[TASK] Sn replacing Ga, plus added H, near the interface of an amorphous SiO2 layer on amorphous InGaZnO4, 0.2 Å into the amorphous InGaZnO4 from interface 1 (remark: one site in one model; shallow levels aren't counted): stable charge state at the a-InGaZnO4 VBM = 2 e, thermodynamically stable charge state for E_F at the a-InGaZnO4 CBM = 0.00 e
[TASK] O vacancy decorated with 2 F atoms near the amorphous Al2O3/amorphous InGaZnO4 interface, 0.7 Å into the amorphous InGaZnO4 from interface 2 (remark: one site in one model; shallow levels aren't counted): stable charge state at the a-InGaZnO4 VBM = 2 e, thermodynamically stable charge state for E_F at the a-InGaZnO4 CBM = 0.00 e
[TASK] O vacancy decorated with 2 H atoms near the amorphous HfO2/amorphous InGaZnO4 interface, 0.8 Å into the amorphous InGaZnO4 from interface 1 (remark: one site in one model; shallow levels aren't counted; the passivant doesn't stay bonded at the defect; includes a wider rearrangement of the stack): stable charge state at the a-InGaZnO4 VBM = 4 e, thermodynamically stable charge state for E_F at the a-InGaZnO4 CBM = 2 e